[HSE06-D3(BJ)//r2SCAN+rVV10] bare monoclinic HfO2(-111), reaction Hf* + HCOOH(g) → Hf(HCOO)* + H* (on O) at a top Hf atom (originally bonded to 6 O), 1.31 nm² cell (remark: not checked against measurements): ligand uptake energy (negative = exothermic) = -2.83 eV
[rev-vdW-DF2//r2SCAN+rVV10] 5-coordinated surface site of ScF3 (100), reaction ScCl2* + F* + HCl(g) → ScCl3* + HF(g) at a top Sc atom (originally bonded to 5 F), surface area of 1.62 nm² per cell (remark: not checked against measurements; a state may be metastable): ligand uptake energy (negative = exothermic) = 0.45 eV
[ωB97M-V//r2SCAN+rVV10] adsorbate-free α-Al2O3(0001), reaction Al(SCH3)* + CH3SH(g) → Al(SCH3)2* + H* (on O) at a top Al atom (originally bonded to 3 O), surface area of 1.37 nm² per cell (remark: not checked against measurements): ligand uptake energy (negative = exothermic) = -2.03 eV
[r2SCAN+rVV10] fluorinated β-Ga2O3(010), with 11.6 F per nm², reaction Ga(CH3CN)* + CH3CN(g) → Ga(CH3CN)2* at a top Ga atom (originally bonded to 3 F and 2 O), 1.37 nm² cell (remark: not checked against measurements; a state may be metastable; the surface is metastable, as it has a lower form): ligand uptake energy (negative = exothermic) = -0.39 eV
[r2SCAN+rVV10] amorphous-state HfF4, reaction Hf(C2H5)2* + F* + Zn(C2H5)2(g) → Hf(C2H5)3* + ZnF(C2H5)(g) at a top Hf atom (originally bonded to 6 F), surface area of 1.39 nm² per cell (remark: not checked against measurements; one site of one small amorphous model): ligand uptake energy (negative = exothermic) = 1.63 eV
[rev-vdW-DF2//r2SCAN+rVV10] a-SiO2 with 4.1 F/nm², reaction Si* + F* + H2(g) → SiH* + HF(g) at a top Si atom (originally bonded to 3 O and 1 F), surface area of 1.45 nm² per cell (remark: not checked against measurements; one patch of a glass that a learned potential made): ligand uptake energy (negative = exothermic) = 1.31 eV
[ωB97M-V//r2SCAN+rVV10] β-ZrF4 (100) facet, reaction Zr* + F* + SiH4(g) → ZrH* + SiH3F(g) at a top Zr atom (originally bonded to 6 F), surface area of 1.54 nm² per cell (remark: not checked against measurements): ligand uptake energy (negative = exothermic) = 1.20 eV
[rev-vdW-DF2//r2SCAN+rVV10] YF3 (010), reaction Y* + F* + HCl(g) → YCl* + HF(g) at a top Y atom (originally bonded to 8 F), surface area of 1.66 nm² per cell (remark: not checked against measurements): ligand uptake energy (negative = exothermic) = 0.16 eV
[HSE06-D3(BJ)//r2SCAN+rVV10] MgF2 (110), reaction MgBr* + F* + SiBr4(g) → MgBr2* + SiFBr3(g) at a top Mg atom (originally bonded to 5 F), surface area of 1.58 nm² per cell (remark: not checked against measurements; a state may be metastable): ligand uptake energy (negative = exothermic) = -0.26 eV
[rev-vdW-DF2//r2SCAN+rVV10] amorphous-state HfOF2, reaction Hf(CH3)2* + F* + Al(CH3)3(g) → Hf(CH3)3* + AlF(CH3)2(g) at a top Hf atom (originally bonded to 6 F), surface area of 1.39 nm² per cell (remark: not checked against measurements; one site of one small amorphous model): ligand uptake energy (negative = exothermic) = 0.33 eV
[HSE06-D3(BJ)//r2SCAN+rVV10] β-ZrF4 (100) facet, reaction Zr(hfac)2* + F* + Hhfac(g) → Zr(hfac)3* + HF(g) at a top Zr atom (originally bonded to 6 F), surface area of 1.54 nm² per cell (remark: not checked against measurements; a state may be metastable; crowded by its periodic images): ligand uptake energy (negative = exothermic) = 0.59 eV
[r2SCAN+rVV10] α-AlF3(01-12) + 1 AlF3, reaction Al* + CO(g) → Al(CO)* at the added Al atom (originally bonded to 5 F), surface area of 1.92 nm² per cell (remark: not checked against measurements; a state may be metastable): ligand uptake energy (negative = exothermic) = 0.08 eV
[RPBE//r2SCAN+rVV10] ZnF2 (110) with one ZnF2 unit added, reaction Zn(hfac)* + F* + Hhfac(g) → Zn(hfac)2* + HF(g) at the added Zn atom (originally bonded to 5 F), surface area of 1.65 nm² per cell (remark: not checked against measurements): ligand uptake energy (negative = exothermic) = 0.99 eV
[rev-vdW-DF2//r2SCAN+rVV10] fluorinated m-HfO2(-111) with 18.3 F/nm², reaction HfBr2* + F* + SiBr4(g) → HfBr3* + SiFBr3(g) at a top Hf atom (originally bonded to already come out onto the surface, 6.3 Å from its site, and has 6 F), rebuilt surface, 1.31 nm² simulation cell (remark: not checked against measurements; the surface has many rebuilt forms, and lower ones may exist; the surface is metastable, as it has a lower form): ligand uptake energy (negative = exothermic) = -0.19 eV
[rev-vdW-DF2//r2SCAN+rVV10] SnF4 (001), reaction Sn* + F* + CH3OH(g) → Sn(OCH3)* + HF(g) at a top Sn atom (originally bonded to 6 F), surface area of 1.65 nm² per cell (remark: not checked against measurements): ligand uptake energy (negative = exothermic) = 0.01 eV
[RPBE//r2SCAN+rVV10] LaCl3 (10-10), reaction La* + THF(g) → La(THF)* at a top La atom (originally bonded to 8 Cl), surface area of 1.96 nm² per cell (remark: not checked against measurements): ligand uptake energy (negative = exothermic) = -0.31 eV
[rev-vdW-DF2//r2SCAN+rVV10] bare CoO(100), reaction Co* + Hacac(g) → Co(acac)* + H* (on O) at a top Co atom (originally bonded to 5 O), 1.42 nm² cell (remark: not checked against measurements; its electronic state is in doubt): ligand uptake energy (negative = exothermic) = -1.29 eV
[RPBE//r2SCAN+rVV10] CaF2 (111), reaction CaCl* + F* + SiCl4(g) → CaCl2* + SiFCl3(g) at a top Ca atom (originally bonded to 7 F), surface area of 1.52 nm² per cell (remark: not checked against measurements): ligand uptake energy (negative = exothermic) = -0.37 eV
[rev-vdW-DF2//r2SCAN+rVV10] LaF3(0001), reaction La(C2H5)2* + F* + C2H6(g) → La(C2H5)3* + HF(g) at a top La atom (originally bonded to 9 F), 1.33 nm² cell (remark: not checked against measurements; a state may be metastable): ligand uptake energy (negative = exothermic) = 4.27 eV
[ωB97M-V//r2SCAN+rVV10] six-coordinated surface site of GaF3(01-12), reaction Ga(CH3)2* + F* + CH4(g) → Ga(CH3)3* + HF(g) at a top Ga atom (originally bonded to 6 F), surface area of 2.01 nm² per cell (remark: not checked against measurements; a state may be metastable): ligand uptake energy (negative = exothermic) = 1.75 eV
[HSE06-D3(BJ)//r2SCAN+rVV10] fluorinated bixbyite Y2O3(111) with 3.1 F/nm², reaction Y* + F* + CH4(g) → Y(CH3)* + HF(g) at a top Y atom (originally bonded to 3 O and 3 F), surface area of 1.94 nm² per cell (remark: not checked against measurements): ligand uptake energy (negative = exothermic) = 2.88 eV
[rev-vdW-DF2//r2SCAN+rVV10] fluorinated bixbyite In2O3(111) with 3.4 F/nm², reaction In(C2H5)2* + F* + C2H6(g) → In(C2H5)3* + HF(g) at a top In atom (originally bonded to 3 O and 3 F), surface area of 1.78 nm² per cell (remark: not checked against measurements; a state may be metastable): ligand uptake energy (negative = exothermic) = 2.35 eV
[HSE06-D3(BJ)//r2SCAN+rVV10] ZrO2(-111) (monoclinic phase, bare surface), reaction Zr* + iPrOH(g) → Zr(OiPr)* + H* (on O) at a top Zr atom (originally bonded to 6 O), surface area of 1.33 nm² per cell (remark: not checked against measurements): ligand uptake energy (negative = exothermic) = -1.84 eV
[rev-vdW-DF2//r2SCAN+rVV10] AgCl (100), reaction Ag* + Cl* + CF3COOH(g) → Ag(CF3COO)* + HCl(g) at a top Ag atom (originally bonded to 4 Cl), surface area of 1.81 nm² per cell (remark: not checked against measurements; the whole slab distorted, so it may not be the real surface): ligand uptake energy (negative = exothermic) = 0.52 eV